{"compound": "WSeS", "space_group": "C2/m", "system": "neutral W vacancy (site 1 of 2), 24-atom cell, from the pure elements", "method": "LDA", "remark": "doubtful: it includes the strain energy of another functional's geometry", "defect formation enthalpy ΔHf [eV]": 5.2}
{"compound": "strontium iron oxide SrFe2O3", "space_group": "Cmmm, No. 65", "system": "(100)-oriented surface, 7.7 Å thick film", "method": "PBEsol", "net magnetization [μ_B/atom]": 1.0}